Within PET-OMAD-S (machine-learned potential), a GaAl2P3(11-20) slab in #156 (5.8 Å thin film) is found to have a surface energy of 1.0 J/m2.
a Pd2Ni5(100) slab in #12 (4.0 Å thin film) was studied in PBEsol, where its surface energy equals 2.4 J/m2.
Within CHGNet 0.3.0 (machine-learned potential), the (110) surface of TaTe4 in P4/mcc (9.2 Å film) is found to have a surface energy of 0.0 J/m2.
Within optB88-vdW, a (11-20)-oriented surface of brizziite (sodium antimonate) (5.3 Å thin film) (remark: doubtful: it includes the strain energy of another functional's geometry) is found to have a surface energy of 1.0 J/m2.
an InGaAsSb(11-20) slab in #160 (8.8 Å thin film) was studied in PW91 (remark: doubtful: it includes the strain energy of another functional's geometry), where its surface energy equals 0.4 J/m2.
a PtPdSi2(010) slab in #26 (6.1 Å thin film) was studied in PBE, where its surface energy equals 1.8 J/m2.
Within PBE+D3(BJ), an aluminum antimonide(110) slab (19.5 Å thin film) is found to have a surface energy of 0.8 J/m2.
Within PW91, a Cu3Au-type Ag3Au(111) slab (9.6 Å thin film) (remark: doubtful: it includes the strain energy of another functional's geometry) is found to have a surface energy of 0.7 J/m2.